First-principles data

Sn2GeSe3 [C2/c, #15] by vdW-DF-cx (remark: doubtful: it includes the strain energy of another functional's geometry) → formation enthalpy -0.41 eV atom⁻¹
MnCo3 [R-3m, #166] by GGA-PBEsol → formation enthalpy 0.08 eV atom⁻¹
GaPd6Te [P4/mmm] by HSE → formation enthalpy -0.50 eV atom⁻¹
Ti4GaSn [P-6m2] by MS-PBEl → formation enthalpy -0.42 eV atom⁻¹